First-principles data

## zinc-blende Ge0.5Si0.5 (space group F-43m), Se dopant on a Ge site (Se_Ge)
DD-RSH-CAM results
remark: a further charge may be stable
upper limit of the stable charge-state range: 2 e
minimum stable charge state: 0.00 e

## TS of the ligand exchange Nb(CH3)3Cl2(g) + Si2H6(g) → NbH(CH3)2Cl2(g) + CH3SiH2SiH3(g), singlet path
ωB97X-D3(BJ) results
breaking Nb–C bond length: 2.32 Å
Mayer bond order for the Nb-C bond being cleaved: 0.68
breaking Si–H bond length: 1.61 Å
Mayer bond order for the Si-H bond being cleaved: 0.43
Nb-H distance (forming bond): 1.84 Å
Mayer bond order (MBO) of the Nb–H bond being formed: 0.43